{"formula": "tetragonal Ti2Ru3Al", "sg": "P4/mmm, no. 123", "case": "+3.6% equibiaxial strain in (001)", "xc": "HSE06 hybrid DFT", "density of states within about 0.2 eV of the Fermi energy [states/eV per atom]": 0.337, "energy relative to the unstrained structure [meV atom⁻¹]": 53.79, "average in-plane normal stress (+ tensile, − compressive) [GPa]": 16.01}
{"formula": "tetragonal SrScAg5", "sg": "I-4m2, no. 119", "xc": "DFT (PBEsol)", "density of states within about 0.2 eV of the Fermi energy [states/eV per atom]": 0.551, "arithmetic mean of the Voigt and Reuss shear moduli [GPa]": 24.09, "modulus of elasticity (Hill average) [GPa]": 65.27, "elastic stiffness coefficient c11 [GPa]": 114.7, "elastic stiffness coefficient c12 [GPa]": 65.93, "elastic stiffness coefficient c13 [GPa]": 44.58}
{"formula": "rhombohedral Mo2N (dimolybdenum nitride)", "sg": "R-3m, no. 166", "xc": "PBEsol+U+SOC", "density of states within about 0.2 eV of the Fermi energy [states/eV per atom]": 0.566}
{"formula": "CdRuF6", "sg": "R-3", "xc": "DFT (PBEsol)", "density of states within about 0.2 eV of the Fermi energy [states/eV per atom]": 0.845, "spin polarisation of the electronic states near the Fermi level [%]": -100, "arithmetic mean of the Voigt and Reuss shear moduli [GPa]": 13.47, "modulus of elasticity (Hill average) [GPa]": 33.40, "elastic stiffness coefficient c11 [GPa]": 32.59, "elastic stiffness coefficient c12 [GPa]": 5.37}
{"formula": "hexagonal Mg2ZnAl", "sg": "P63/mmc, no. 194", "xc": "r2SCAN meta-GGA", "density of states within about 0.2 eV of the Fermi energy [states/eV per atom]": 0.329}
{"formula": "tetragonal La4Au3Zn", "sg": "P4/mmm, no. 123", "case": "at p = 8 GPa", "xc": "HSE06 hybrid DFT", "density of states within about 0.2 eV of the Fermi energy [states/eV per atom]": 0.637}
{"formula": "Ta2TiSi2C5", "sg": "P3m1", "xc": "WC", "density of states within about 0.2 eV of the Fermi energy [states/eV per atom]": 0.326}
{"formula": "Na2Rh", "sg": "Fm-3m", "xc": "SCAN", "density of states within about 0.2 eV of the Fermi energy [states/eV per atom]": 1.251, "average v_F [10⁵ m/s]": 1.295, "spin polarisation of the electronic states near the Fermi level [%]": -91.53, "largest local magnetic moment (spin contribution) [Bohr magnetons]": 1.085}